compound; symmetry; case; functional; remark; highest phonon wavenumber at q = 0 (without LO–TO splitting) [1/cm]
Hg6 S2 Se1 Te3; P3m1; -; SevenNet-l3i5 (machine-learned potential); without LO-TO splitting; 223
C2H12Ga2N2; P21/c; at 8 GPa; r2SCAN+D3(BJ); without LO-TO splitting; 3401
Nb3Mo2VC2N4; Cm; -; MACE-MPA-0 (machine-learned potential); without LO-TO splitting; 607
C38H40Cl6N6O2S2; P-1; -; r2SCAN+D3(BJ); "doubtful: the cell isn't fully relaxed; without LO-TO splitting"; 3195
Te1 Ti3; Pm-3n; -; PET-MAD-S 1.6 (machine-learned potential); without LO-TO splitting; 304
Fe14CoIn; Cmmm; -; PET-OMat-S (machine-learned potential); without LO-TO splitting; 354
Cd2 Mg2 Se5 Zn1; Cm; -; MACE-MPA-0 (machine-learned potential); without LO-TO splitting; 279
Al3 Co4 Cu1; R-3m; -; SevenNet-l3i5 (machine-learned potential); without LO-TO splitting; 350
Cs2 H6 Si1; Fm-3m; -; PET-OMAD-S (machine-learned potential); without LO-TO splitting; 1733
Cd2Mg4Se3Te3; P3m1; -; r²SCAN; without LO-TO splitting; 314
Ag2 F3 Li1 Mo1 O3; R3; -; PET-OMat-S (machine-learned potential); without LO-TO splitting; 803
Hf1 Zr1; P-6m2; -; SevenNet-l3i5 (machine-learned potential); without LO-TO splitting; 102